Computed values

## MoWS4 [P-6m2]
DFT (PBE) results
remark: doubtful: it includes the strain energy of another functional's geometry
ΔEf: -0.99 eV/atom

## Hf2SSe3 [P3m1]
PBE+D3(BJ) results
ΔEf: -1.43 eV/atom